DFT results

Calculations on the gas-phase dissociation CoCl2(py)⁺ → CoCl(py) + Cl⁺ (py: pyridine) with ωB97M-V//ωB97X-D3(BJ) (remark: not checked against measurements) yield a D(0 K) of 7.85 eV.

With ωB97M-V//ωB97X-D3(BJ), we obtain for the gas-phase dissociation Ru(allyl)⁻ → Ru⁻ + allyl (remark: not checked against measurements; a ground state's spin is unsure; spin-contaminated; lacks the spin-orbit correction; an atom's spin-orbit lowering may be too small) a D(0 K) of 2.15 eV.

Calculations on the NbI₂⁻ + I dissociation channel of isolated NbI₃⁻ with ωB97M-V//ωB97X-D3(BJ) (remark: not checked against measurements; includes a large, rough spin-orbit shift) yield a D(0 K) of 3.48 eV.

With ωB97M-V//ωB97X-D3(BJ), we obtain for the breakup of the free negative ion AlH(NCO)⁻ into Al(NCO) and H⁻ fragments (remark: not checked against measurements) a D(0 K) of 2.34 eV.

With ωB97M-V//ωB97X-D3(BJ), we obtain for the gas-phase dissociation WCl2(OH)⁺ → WCl(OH) + Cl⁺ (remark: not checked against measurements; a ground state's spin is unsure) a D(0 K) of 9.41 eV.

Calculations on SiF₂⁺ formation via neutral loss of NH₂ from SiF₂(NH₂)⁺ in the gas phase with ωB97M-V//ωB97X-D3(BJ) (remark: not checked against measurements) yield a D(0 K) of 5.73 eV.

With ωB97M-V//ωB97X-D3(BJ), we obtain for the gas-phase fragmentation pathway [SH]⁻ → [H]⁻ + S (remark: not checked against measurements) a D(0 K) of 5.18 eV.

Calculations on the gas-phase dissociation As(NMe2)2⁺ → As(NMe2)⁺ + NMe2 with ωB97M-V//ωB97X-D3(BJ) (remark: not checked against measurements) yield a D(0 K) of 3.31 eV.

Calculations on the reaction BeI₂⁺(g) → BeI⁺(g) + I(g) with ωB97M-V//ωB97X-D3(BJ) (remark: not checked against measurements) yield a D(0 K) of 2.31 eV.

Calculations on the gas-phase dissociation Ru(EtCp)Me⁺ → Ru(EtCp) + CH3⁺ with ωB97M-V//ωB97X-D3(BJ) (remark: not checked against measurements) yield a D(0 K) of 5.95 eV.

With ωB97M-V//ωB97X-D3(BJ), we obtain for the gas-phase dissociation 2-C4F6⁺ → CF3CC + CF3⁺ (parent molecule: hexafluoro-2-butyne) (remark: not checked against measurements) a D(0 K) of 2.39 eV.

Calculations on the gas-phase dissociation MoMeCl3⁻ → MoCl3⁻ + CH3 with ωB97M-V//ωB97X-D3(BJ) (remark: not checked against measurements) yield a D(0 K) of 2.14 eV.

With ωB97M-V//ωB97X-D3(BJ), we obtain for the gas-phase dissociation MgCl(NMe2)⁺ → MgCl + NMe2⁺ (remark: not checked against measurements; a ground state's spin is unsure; the ion is taken intact, though it has a lower isomer) a D(0 K) of 4.12 eV.

With ωB97M-V//ωB97X-D3(BJ), we obtain for the gas-phase dissociation MgCp(NCO)⁺ → Mg(NCO) + Cp⁺ (remark: not checked against measurements) a D(0 K) of 3.10 eV.

With ωB97M-V//ωB97X-D3(BJ), we obtain for the fragmentation [PtF]⁺ → [Pt]⁺ + F (gas phase) (remark: not checked against measurements; includes a large, rough spin-orbit shift; a ground state's spin is unsure) a D(0 K) of 2.41 eV.

Calculations on the gas-phase dissociation MoCl(PMe3)2⁺ → Mo(PMe3)2⁺ + Cl with ωB97M-V//ωB97X-D3(BJ) (remark: not checked against measurements) yield a D(0 K) of 3.77 eV.